First-principles data

PBEsol predicts that the BaCeN2(11-20) surface in P63/mmc (9.1 Å thick) has an electron affinity of 1.29 eV.
r2SCAN+D4 gives the Cd4ZnSeTe4(010) surface in Cm (4.5 Å thick) an electron affinity of 3.27 eV.
PBEsol+D3(BJ) gives a sheet of MgSnSi2O6 in R3 (1 layer) (remark: doubtful) an electron affinity of 0.88 eV.
HISS predicts that the CdHg4S2Se3(100) surface in Imm2 (4.3 Å thick) has an electron affinity of 3.99 eV.
r²SCAN gives a slab model of the (110) surface of Cs2NaScH6 (approximately 9 Å thick, with Br on the outermost H sites) an electron affinity of 3.46 eV.
LDA gives the In2Al3P3Sb2(11-20) surface in R3m (6.2 Å thick) an electron affinity of 4.95 eV.
r²SCAN gives the Ba2HgO2Br2(010) surface in C2/m (6.4 Å thick) an electron affinity of 1.63 eV.
PBEsol predicts that the (100) surface of Na4GaI5 in C2/m (6.6 Å film) has an electron affinity of 2.52 eV.
r²SCAN gives the Rb2NiSb2(100) surface in Cmcm (7.3 Å thick) an electron affinity of 1.61 eV.
HSE06 gives the CsAlSe2(001) surface in C2/c (22.2 Å thick) an electron affinity of 2.19 eV.
HSE06 predicts that a neutral Te-on-Ti antisite (TeTi) in a sheet of TiGeTe4 (36 atoms/cell) (remark: doubtful) has an electron affinity of 3.93 eV.
PBEsol gives the Na3Ca2TaO6(001) surface in Fddd (14.6 Å thick) an electron affinity of 0.99 eV.
r²SCAN gives the Cs2TlRuF6(110) surface in Fm-3m (6.5 Å thick) an electron affinity of 2.93 eV.
HSE12s predicts that a two-dimensional (2D) nanosheet of WMo2S5Te in Cm (N = 2 layers) (remark: doubtful) has an electron affinity of 3.66 eV.
LDA gives the (110) surface of RbAuC2 in P4/mmm (15.8 Å film) an electron affinity of 2.80 eV.
HSE06 gives the CsAcS2(11-20) surface in R3m (4.4 Å thick) an electron affinity of 1.68 eV.